CaEu(OH)2Br2 (P3m1); r²SCAN+SOC; orbital moment μ_L of Eu for spins parallel to the c axis -0.032 Bohr magnetons; Eu orbital moment for magnetization along the a axis -0.014 Bohr magnetons
Sc8Pd2Pt (C2/m); r2SCAN; platinum electric field gradient (V_zz) -9.71 ×10²¹ V/m²; EFG asymmetry (Pt) 0.38
cobaltite (cobalt arsenide sulfide); GW (G₀W₀@r²SCAN); computed minimum direct energy gap 1.57 eV; spectral weight of the quasiparticle peak at the VBM 0.74; Z(CBM) 0.70; computed band gap with SOC 1.33 eV; computed lowest direct bandgap including spin-orbit interaction 1.55 eV; vs observed: band gap = 0.75 eV (cobaltite, 298 K)
Fe14NiIr (Cmmm); r²SCAN+SOC; magnetocrystalline anisotropy constant 0.22 MJ/m³; E_MCA 0.017 meV per magnetic atom; magnetic anisotropy field H_K 0.23 T; magnetic hardness parameter √(K/(μ₀M_s²)) 0.22; upper bound on (BH)_max 393 kJ/m³
Fe2RhO (P3m1); r²SCAN+SOC; orbital moment μ_L of Rh for spins parallel to the c axis 0.056 Bohr magnetons; orbital moment μ_L of O for spins parallel to the c axis 0.002 Bohr magnetons; Rh orbital moment for magnetization along the a axis 0.064 Bohr magnetons; O orbital moment for magnetization along the a axis 0.000 Bohr magnetons
Cr3Ir (Pm-3n); r²SCAN+SOC; orbital moment μ_L of Cr with magnetisation parallel to [110] 0.013 Bohr magnetons
YFe2Co2 (I4/mmm); r2SCAN; universal anisotropic index 0.33
zinc-blende copper monobromide, using the r²SCAN-relaxed structure; G₀W₀@HSE06; computed minimum direct energy gap 3.11 eV; vs observed: band gap = 3.08 eV (cubic (Td), single crystal, direct)
FePt6Ga (P4/mmm); r²SCAN+SOC; magnetocrystalline anisotropy constant 0.37 MJ/m³; E_MCA 0.27 meV per magnetic atom
YAgAu2 (Pmmn); r2SCAN; gold electric field gradient (V_zz) 3.72 ×10²¹ V/m²; EFG asymmetry (Au) 0.27
Ba6Sn2P (P21/c); r2SCAN; E_form -0.82 eV atom⁻¹
LaCuOS(001) (P4/nmm)/ZnPtF6(11-20) (R-3) junction; r²SCAN+rVV10; interfacial work of separation 0.88 J/m²; interfacial dipole -1.86 eV